Simulation summary

| compound | symmetry | case | theory | remark | result |
|---|---|---|---|---|---|
| Sc3Si | Pnma | (001) surface, 8.4 Å film | PBEsol | - | D(E) averaged from about 0.2 eV below to about 0.2 eV above E_F 1.437 states/eV per atom |
| IrCo₃Ni₂ | P3m1 | - | HISS | - | D(E) averaged from about 0.2 eV below to about 0.2 eV above E_F 0.264 states/eV per atom; near-E_F spin polarization -14.84 % |
| LaZr₂Sn | Cmcm | - | TM | - | D(E) averaged from about 0.2 eV below to about 0.2 eV above E_F 1.178 states/eV per atom |
| Ge₂Te₂S | Cmc2₁ | (100) slab, film thickness 5.8 Å | r2SCAN | - | D(E) averaged from about 0.2 eV below to about 0.2 eV above E_F 0.393 states/eV per atom |
| Ni2Se3 | R-3c | - | HSE06 | - | D(E) averaged from about 0.2 eV below to about 0.2 eV above E_F 0.440 states/eV per atom |
| Nb₂W₂Mo₃ | C2/m | (001) slab, film thickness 14.1 Å | HSE06 | - | D(E) averaged from about 0.2 eV below to about 0.2 eV above E_F 0.556 states/eV per atom |
| Pd₂AuSn₄ | C2/m | (110) slab, film thickness 3.7 Å | PBEsol | - | D(E) averaged from about 0.2 eV below to about 0.2 eV above E_F 0.650 states/eV per atom |
| Y₂ScAu | Imm2 | - | OFR2 | - | D(E) averaged from about 0.2 eV below to about 0.2 eV above E_F 0.953 states/eV per atom; average Fermi velocity 2.767 10⁵ m/s |
| Hf₃CuC | Cmcm | (110) slab, film thickness 6.3 Å | r2SCAN | - | D(E) averaged from about 0.2 eV below to about 0.2 eV above E_F 0.660 states/eV per atom |
| TaMoS₂Se₂ | P2/m | nanosheet, 2-layer stack | r2SCAN+SOC | - | D(E) averaged from about 0.2 eV below to about 0.2 eV above E_F 0.470 states/eV per atom |
| RuPt₅Pd₄ | P4/mmm | (110) slab, film thickness 5.8 Å | PBEsol | - | D(E) averaged from about 0.2 eV below to about 0.2 eV above E_F 1.654 states/eV per atom |
| VMo₄Ir₅ | P4/mmm | (110) slab, film thickness 3.9 Å | r2SCAN | - | D(E) averaged from about 0.2 eV below to about 0.2 eV above E_F 0.999 states/eV per atom |
| Zr₂TiVC₄ | R3m | (112̄0) slab, film thickness 7.9 Å | vdW-DF2 | - | D(E) averaged from about 0.2 eV below to about 0.2 eV above E_F 0.367 states/eV per atom |
| Sr5Ca | P4/mmm | (110) surface, 13.1 Å film | r2SCAN | - | D(E) averaged from about 0.2 eV below to about 0.2 eV above E_F 1.457 states/eV per atom |
| NiAu₂Zn₃ | P4/mmm | (101) slab, film thickness 8.6 Å | OFR2 | - | D(E) averaged from about 0.2 eV below to about 0.2 eV above E_F 0.322 states/eV per atom |
| CuAl5 | Pmmm | (110) surface, 4.5 Å film | PBEsol | doubtful | D(E) averaged from about 0.2 eV below to about 0.2 eV above E_F 0.430 states/eV per atom |